crystal  space group  theory  remark  result
PdMgTe4  P2_1/c  GGA-PBEsol  -  DOS near E_F (about ±0.4 eV) 0.460 states/eV per atom
Sn3AgAu7Ni5  Amm2  MACE-MPA-0 (machine-learned potential)  without LO-TO splitting  highest phonon wavenumber at q = 0 (without LO–TO splitting) 197 cm-1